DFT results

According to ωB97M-V/SMD//B3LYP-D4, the second transition state in the aqueous cleavage of the Si-O bond of Si(OH)3-OB(OH)2 (a cluster model of borosilicate glass) by H2PO4⁻ (3 further explicit waters, etchant at 1 mol/L, associative path; at this point: Si-O breaks and H transfer) has a Wiberg index of the scissile Si–O bond to the leaving group of 0.40, a q_IAO(central Si) of 1.89 e and a q_IAO(leaving O) of -0.78 e.
According to ωB97M-V/SMD//B3LYP-D4, the second intermediate in the aqueous cleavage of the Si-O bond of Si(OH)3-OC2H5 (a cluster model of deposited SiO2) by water (helped by H3PO4) (3 further explicit waters, etchant at 1 mol/L, associative path; at this point: adduct) has a Wiberg index of the scissile Si–O bond to the leaving group of 0.30, a q_IAO(central Si) of 1.89 e and a q_IAO(leaving O) of -0.57 e.
At the ωB97M-V/SMD//B3LYP-D4 level, transition state 3 in the aqueous-phase Si–O scission of the SiO2 model cluster Si(OSiH3)2(OCH3)-OSiH3 by H3PO4 (3 further explicit waters, etchant at 1 mol/L, associative path; at this point: Si-O breaks) shows a Wiberg index of the scissile Si–O bond to the leaving group of 0.25, a q_IAO(central Si) of 1.89 e and a q_IAO(leaving O) of -0.85 e.
According to ωB97M-V/SMD//B3LYP-D4, TS2 for cleavage of the Si–O bond of the SiO2 model cluster Si(OSiH3)F2-OSiH3 by H3PO4 in water (1 further explicit water, etchant at 1 mol/L, associative path; at this point: Si-O breaks and H transfer) has a Wiberg index of the scissile Si–O bond to the leaving group of 0.45, a q_IAO(central Si) of 1.99 e and a q_IAO(leaving O) of -0.92 e.
At the ωB97M-V/SMD//B3LYP-D4 level, the first transition state (TS1) in the aqueous reaction of H2O with Si(OH)2F-OSiH3 (SiO2 model cluster, Si-O bond cleavage) (no further explicit waters, etchant at 1 mol/L, associative path; at this point: Si-O forms) shows a Wiberg index of the scissile Si–O bond to the leaving group of 0.72, a q_IAO(central Si) of 1.97 e, a q_IAO(leaving O) of -1.02 e and a WBI of the forming Si–O bond of 0.18.
At the ωB97M-V/SMD//B3LYP-D4 level, TS2 for cleavage of the Si–O bond of the SiO2 model cluster SiF3-OSiF3 by H3PO4 in water (3 further explicit waters, etchant at 1 mol/L, associative path; at this point: Si-O forms) shows a Wiberg index of the scissile Si–O bond to the leaving group of 0.56, a q_IAO(central Si) of 2.02 e, a q_IAO(leaving O) of -1.03 e and a WBI of the forming Si–O bond of 0.05.
According to ωB97M-V/SMD//B3LYP-D4, the third intermediate (INT3) of Si–O bond cleavage by the F⁻ anion in water, SiF3–OSiH3 SiO2 model cluster (4 further explicit waters, etchant at 1 mol/L, associative path; at this point: adduct) has a Wiberg index of the scissile Si–O bond to the leaving group of 0.49, a q_IAO(central Si) of 1.95 e and a q_IAO(leaving O) of -0.98 e.
At the ωB97M-V/SMD//B3LYP-D4 level, the second transition state in the aqueous cleavage of the Si-O bond of Si(C(CH3)3)(CH3)2-OSiH3 (a cluster model of a silylated oxide or low-k film) by OH⁻ (3 further explicit waters, etchant at 1 mol/L, associative path; at this point: Si-O breaks) shows a Wiberg index of the scissile Si–O bond to the leaving group of 0.25, a q_IAO(central Si) of 1.47 e and a q_IAO(leaving O) of -1.05 e.
According to ωB97M-V/SMD//B3LYP-D4, the first intermediate in the aqueous cleavage of the Si-O bond of Si(OSi(OH)3)2(OH)-OSi(OH)3 (a cluster model of SiO2) by water (helped by H3PO4) (3 further explicit waters, etchant at 1 mol/L, associative path; at this point: adduct) has a Wiberg index of the scissile Si–O bond to the leaving group of 0.55, a q_IAO(central Si) of 1.90 e and a q_IAO(leaving O) of -1.00 e.
According to ωB97M-V/SMD//B3LYP-D4, the first transition state in the aqueous cleavage of the Si-O bond of Si(CH3)(OH)2-OSi(OH)3 (a cluster model of a low-k organosilicate) by water (helped by NH3) (3 further explicit waters, etchant at 1 mol/L, associative path; at this point: Si-O forms) has a Wiberg index of the scissile Si–O bond to the leaving group of 0.69, a q_IAO(central Si) of 1.80 e, a q_IAO(leaving O) of -1.02 e and a WBI of the forming Si–O bond of 0.23.
At the ωB97M-V/SMD//B3LYP-D4 level, the fourth transition state in the aqueous cleavage of the Si-O bond of SiF3-OSiH3 (a cluster model of SiO2) by HF2⁻ (2 further explicit waters, etchant at 1 mol/L, associative path; at this point: Si-O breaks) shows a Wiberg index of the scissile Si–O bond to the leaving group of 0.03, a q_IAO(central Si) of 2.09 e and a q_IAO(leaving O) of -0.93 e.
According to ωB97M-V/SMD//B3LYP-D4, the fourth transition state in the aqueous cleavage of the Si-O bond of Si(OH)F2-OSi(OH)3 (a cluster model of SiO2) by HO2⁻ (keeping its O-O bond) (3 further explicit waters, etchant at 1 mol/L, associative path; at this point: Si-O breaks) has a Wiberg index of the scissile Si–O bond to the leaving group of 0.17, a q_IAO(central Si) of 1.92 e and a q_IAO(leaving O) of -0.89 e.
At the ωB97M-V/SMD//B3LYP-D4 level, the first transition state in the aqueous cleavage of the Si-O bond of Si(C6H5)(OH)2-OSiH3 (a cluster model of a low-k film or a silane's monolayer) by H3PO4 (3 further explicit waters, etchant at 1 mol/L, associative path; at this point: Si-O forms) shows a Wiberg index of the scissile Si–O bond to the leaving group of 0.66, a q_IAO(central Si) of 1.80 e, a q_IAO(leaving O) of -1.02 e and a WBI of the forming Si–O bond of 0.18.
According to ωB97M-V/SMD//B3LYP-D4, the second transition state in the aqueous cleavage of the Si-O bond of Si(OSiH3)2(OH)-OH (a cluster model of SiO2) by H2F3⁻ (3 further explicit waters, etchant at 1 mol/L, associative path; at this point: Si-O breaks) has a Wiberg index of the scissile Si–O bond to the leaving group of 0.22, a q_IAO(central Si) of 1.94 e and a q_IAO(leaving O) of -0.74 e.
According to ωB97M-V/SMD//B3LYP-D4, INT2 for cleavage of the Si-O bond of the SiO2 model cluster SiF3-OSi(OH)3 by F⁻ in aqueous solution (6 further explicit waters, etchant at 1 mol/L, associative path; at this point: adduct) has a Wiberg index of the scissile Si–O bond to the leaving group of 0.55, a q_IAO(central Si) of 1.97 e and a q_IAO(leaving O) of -1.02 e.
At the ωB97M-V/SMD//B3LYP-D4 level, the third transition state in the aqueous cleavage of the Si-O bond of Si(CF3)(OH)2-OSiH3 (a cluster model of a low-k film or a silane's monolayer) by HF with H3O⁺ (3 further explicit waters, etchant at 1 mol/L, its parts already together, associative path; at this point: Si-O breaks) shows a Wiberg index of the scissile Si–O bond to the leaving group of 0.20, a q_IAO(central Si) of 1.80 e and a q_IAO(leaving O) of -0.86 e.
According to ωB97M-V/SMD//B3LYP-D4, the fifth transition state in the aqueous cleavage of the Si-O bond of SiF3-OSn(OH)3 (a cluster model of a silicate of Sn) by F⁻ (3 further explicit waters, etchant at 1 mol/L, associative path; at this point: Si-O breaks) has a Wiberg index of the scissile Si–O bond to the leaving group of 0.07, a q_IAO(central Si) of 2.04 e and a q_IAO(leaving O) of -0.93 e.
According to ωB97M-V/SMD//B3LYP-D4, the second intermediate in the aqueous cleavage of the Si-O bond of Si(OSiH3)(OH)2-OSiH3 (a cluster model of SiO2) by H3PO4 (1 further explicit water, etchant at 1 mol/L, associative path; at this point: adduct) has a Wiberg index of the scissile Si–O bond to the leaving group of 0.38, a q_IAO(central Si) of 1.88 e and a q_IAO(leaving O) of -0.84 e.
According to ωB97M-V/SMD//B3LYP-D4, the first transition state (TS1) in the aqueous reaction of H2O with SiF3-OSi(OH)3 (SiO2 model cluster, Si-O bond cleavage) (no further explicit waters, etchant at 1 mol/L, associative path; at this point: Si-O forms) has a Wiberg index of the scissile Si–O bond to the leaving group of 0.74, a q_IAO(central Si) of 2.09 e, a q_IAO(leaving O) of -1.02 e and a WBI of the forming Si–O bond of 0.23.
According to ωB97M-V/SMD//B3LYP-D4, the intermediate state in Si-O bond cleavage by F⁻(aq) in SiO2 modeled as the cluster Si(OSiH3)(OH)2-OSiH3 (2 further explicit waters, etchant at 1 mol/L, associative path; at this point: adduct) has a Wiberg index of the scissile Si–O bond to the leaving group of 0.53, a q_IAO(central Si) of 1.90 e, a q_IAO(leaving O) of -1.02 e and a Wiberg index of the Si–F bond just formed of 0.46.
According to ωB97M-V/SMD//B3LYP-D4, the first intermediate in the aqueous cleavage of the Si-O bond of SiF-O at a corner of the prism Si6O9, on the edge between its two triangles, whose other corners bear H (a cluster model of SiO2) by water (3 further explicit waters, in pure water, associative path; at this point: adduct) has a Wiberg index of the scissile Si–O bond to the leaving group of 0.66, a q_IAO(central Si) of 1.94 e and a q_IAO(leaving O) of -1.01 e.
At the ωB97M-V/SMD//B3LYP-D4 level, the third intermediate in the aqueous cleavage of the Si-O bond of Si(NH2)3-OSiH3 (a cluster model of silicon oxynitride) by HF with H3PO4 (3 further explicit waters, etchant at 1 mol/L, its parts already together, associative path; at this point: adduct) shows a Wiberg index of the scissile Si–O bond to the leaving group of 0.75, a q_IAO(central Si) of 1.90 e, a q_IAO(leaving O) of -1.01 e and a Wiberg index of the Si–F bond just formed of 0.63.
According to ωB97M-V/SMD//B3LYP-D4, the first intermediate in the aqueous cleavage of the Si-O bond of Si(OSiH3)3-OSiH3 (a cluster model of SiO2) by HF with H3PO4 (3 further explicit waters, etchant at 1 mol/L, its parts already together, associative path; at this point: adduct) has a Wiberg index of the scissile Si–O bond to the leaving group of 0.50, a q_IAO(central Si) of 1.89 e, a q_IAO(leaving O) of -0.96 e and a Wiberg index of the Si–F bond just formed of 0.48.
According to ωB97M-V/SMD//B3LYP-D4, the transition state in the aqueous cleavage of the Si-O bond of SiH(CH3)2-OSiH3 (a cluster model of a silylated oxide or low-k film) by H3PO4 (3 further explicit waters, etchant at 1 mol/L, direct path with no adduct; at this point: Si-O forms, Si-O breaks and 2 H transfers) has a Wiberg index of the scissile Si–O bond to the leaving group of 0.43, a q_IAO(central Si) of 1.33 e, a q_IAO(leaving O) of -0.93 e and a WBI of the forming Si–O bond of 0.31.